Simulation summary

[DFT (PBE)] strontium hafnate (SrHfO3) (Imma, No. 74), (001) biaxial strain, ε = +1.5%: total energy per atom referenced to zero strain = 5.265 meV per atom, average of the two in-plane principal stresses (tension taken as positive) = 4.070 GPa
[Stillinger-Weber (force field)] WMoS2Se2, sheet, uniaxial Δa/a0 = +3.2%, with a the shortest lattice vector: total energy per atom referenced to zero strain = 10.04 meV per atom, in-plane uniaxial stress (+ tensile, − compressive) = 3.307 N/m
[PET-OMat-S (machine-learned potential)] lithium tellurite (Li2TeO3) (Cc, No. 9), (100) biaxial strain, ε = -1%: total energy per atom referenced to zero strain = 0.587 meV per atom, average of the two in-plane principal stresses (tension taken as positive) = -0.721 GPa
[PET-OMAD-S (machine-learned potential)] TeSe2 (P43212), +2% biaxial strain in the (110) plane, other dimensions held: total energy per atom referenced to zero strain = 4.841 meV per atom, average of the two in-plane principal stresses (tension taken as positive) = 1.267 GPa